| Formula | System | Theory | Remark | Highest occupied electronic level measured from that of the polar Pca2_1 structure, with energies lined up at the anions [eV] | Conduction-band offset relative to the polar Pca21 phase (anion-aligned) [eV] |
|---|---|---|---|---|---|
| antipolar orthorhombic (Pbca) ZrO2 with Y on 12.5% of the cation sites and compensating vacancies on 3.12% of the O sites, with the dopants filling adjacent cation planes in turn, normal to the polar phase's c axis | relaxed lattice, Zr28Y4O62 simulation cell | HSE06 on r2SCAN+rVV10 geometries | not checked against measurements; the polar phase is strongly distorted | -0.08 | -0.06 |
| tetragonal (P42/nmc) phase of HfO2 doped with Y on 6.25% of cation sites, with 1.56% of the O sites vacant for charge compensation | unstressed, disorder represented by a single Hf30Y2O63 quasirandom cell | HSE06 on r2SCAN+rVV10 geometries | not checked against measurements | -0.11 | 1.05 |
| Gd-substituted m-phase Hf0.5Zr0.5O2 (P21/c) with a Gd cation fraction of 12.5% and a compensating O-vacancy fraction of 3.12% | unstressed, disorder represented by a single Hf14Zr14Gd4O62 quasirandom cell | HSE06 on r2SCAN+rVV10 geometries | not checked against measurements; 4f levels left out | -0.02 | -0.10 |
| nitrogen-substituted Hf0.5Zr0.5O2 in the antipolar orthorhombic Pbca structure (6.25% of anion sites substituted, compensating vacancies on 3.12% of oxygen sites) | unstressed, disorder represented by a single Hf16Zr16O58N4 quasirandom cell | HSE06 on r2SCAN+rVV10 geometries | not checked against measurements | 0.29 | -0.22 |
| (La, F)-codoped HfO2 in the antipolar Pbca structure (12.5% cation and 6.25% anion substitution, respectively) | unstressed, disorder represented by a single Hf28La4O60F4 quasirandom cell | HSE06 on r2SCAN+rVV10 geometries | not checked against measurements | -0.05 | -0.08 |
| tetragonal (P42/nmc) phase of ZrO2 doped with Sm on 6.25% of cation sites, with 1.56% of the O sites vacant for charge compensation | unstressed, disorder represented by a single Zr30Sm2O63 quasirandom cell | HSE06 on r2SCAN+rVV10 geometries | not checked against measurements; 4f levels left out | -0.13 | 0.72 |
| tetragonal P42/nmc ZrO2 with Sc and Nb substituting 6.25% and 6.25% of the cations, respectively | unstressed, disorder represented by a single Zr28Sc2Nb2O64 quasirandom cell | HSE06 on r2SCAN+rVV10 geometries | not checked against measurements | -0.17 | 0.02 |
| Y-Ta co-doped m-HfO2 (P21/c), 6.25 cat% Y and 6.25 cat% Ta | unstressed, disorder represented by a single Hf28Y2Ta2O64 quasirandom cell | HSE06 on r2SCAN+rVV10 geometries | not checked against measurements | 0.03 | -0.12 |